First-principles data

Compound  Case  Theory  Remark  I$_{IR}$ per cell (E ⊥ surface) [km/mol]
α-cristobalite SiO$_{2}$(101) at a coverage of 4.9 NH$_{2}$ nm⁻²  band of the C-C stretch of CH3 bonded to C (mixed with the N-C stretch of CH3 bonded to N; the higher in wavenumber of 2 such; 2 modes per cell) at the reacting site after the step N-H* + Hf(NEtMe)4 → N-Hf(NEtMe)3* + HNEtMe, supercell cross-section 1.6 nm²  r2SCAN+rVV10  not checked against measurements; one of several forms of this termination; the product may have lower forms  25